We ran HSE06 on oxygen-vacancy–nitrogen complex near the interface of an amorphous SiO2 film on amorphous InGaZnO4 (6.4 Å into the amorphous InGaZnO4 from interface 1) (remark: one site in one model; a metastable level; the glass itself may hold the carrier; this method missed its lab check) and found that its transition level above valence band of amorphous InGaZnO4 (0/-1) is 1.78 eV.